Calculated properties

According to HSE06, a neutral Ti vacancy in Ti2NbZn (I4/mmm) (36-atom cell) has an average DOS within approximately ±0.4 eV of the Fermi level of 0.687 states/eV per atom.

According to PBEsol, Al<sub>i</sub><sup>0</sup> in Y<sub>3</sub>IrNi<sub>2</sub>Al<sub>3</sub> (P31m) (27-atom supercell) has an average DOS within approximately ±0.4 eV of the Fermi level of 0.622 states/eV per atom.

According to r2SCAN+SOC, SnSi3CGe3 (Pm) has an average DOS within approximately ±0.4 eV of the Fermi level of 0.062 states/eV per atom.

According to LDA, InB<sub>2</sub>P<sub>2</sub>As (P3m1) has an average DOS within approximately ±0.4 eV of the Fermi level of 0.173 states/eV per atom.

According to rev-vdW-DF2, LaTa<sub>6</sub>Sn<sub>6</sub> (P6/mmm) has an average DOS within approximately ±0.4 eV of the Fermi level of 0.377 states/eV per atom.

At the HSE06 level, Zn<sub>Fe</sub> in V<sub>3</sub>Fe (Pm-3n) (1 of 8 replaced) shows an average DOS within approximately ±0.4 eV of the Fermi level of 0.498 states/eV per atom.

According to r2SCAN, Ag<sub>5</sub>Au<sub>2</sub> (C2/m) has an average DOS within approximately ±0.4 eV of the Fermi level of 0.250 states/eV per atom.

According to HSE12, PdAsO<sub>4</sub> (I4<sub>1</sub>md) has an average DOS within approximately ±0.4 eV of the Fermi level of 0.179 states/eV per atom.

At the r2SCAN+rVV10 level, La2NiN2 (I4/mmm) shows an average DOS within approximately ±0.4 eV of the Fermi level of 0.374 states/eV per atom.

According to PBEsol, Cr<sub>V</sub> (site 1 of 3) in TiV<sub>3</sub>O<sub>8</sub> (Pm) (1 of 6 replaced) has an average DOS within approximately ±0.4 eV of the Fermi level of 0.326 states/eV per atom, an electron spin polarization in an energy window around E<sub>F</sub> of 63.80 %, a total spin moment m<sub>s</sub> of the cell of 7 Bohr magnetons and a largest atomic spin magnetic moment of 2.120 Bohr magnetons.

According to r2SCAN+SOC, Bi substituting for Sn in Ba5Al5Sn (P-6m2) (1 in 4) has an average DOS within approximately ±0.4 eV of the Fermi level of 0.341 states/eV per atom.

At the LDA level, W substituting for Nb in NbAu2 (I4/mmm) (1 in 9) shows an average DOS within approximately ±0.4 eV of the Fermi level of 0.676 states/eV per atom.

According to r2SCAN+SOC, HfNi<sub>2</sub>Si<sub>2</sub> (I4/mmm) has an average DOS within approximately ±0.4 eV of the Fermi level of 0.508 states/eV per atom.

At the r2SCAN level, Te<sub>i</sub><sup>0</sup> in V<sub>2</sub>Te<sub>3</sub> (R-3c) (30-atom supercell) shows an average DOS within approximately ±0.4 eV of the Fermi level of 0.623 states/eV per atom, an electron spin polarization in an energy window around E<sub>F</sub> of 5.12 %, a total spin moment m<sub>s</sub> of the cell of 0.339 Bohr magnetons and a largest atomic spin magnetic moment of 2.450 Bohr magnetons.

At the r2SCAN level, Va<sub>Al</sub><sup>0</sup> in ZrTa<sub>2</sub>AlC<sub>2</sub> (P6<sub>3</sub>/mmc) (48-atom supercell) (remark: doubtful: the average over energy may be far from the value at the Fermi level itself, and can even change the other way) shows an average DOS within approximately ±0.4 eV of the Fermi level of 0.321 states/eV per atom.

At the HSE06 level, Va<sub>Ti</sub><sup>0</sup> (site 1 of 2) in Ti<sub>6</sub>C<sub>5</sub>F (C2/m) (36-atom supercell) shows an average DOS within approximately ±0.4 eV of the Fermi level of 0.203 states/eV per atom.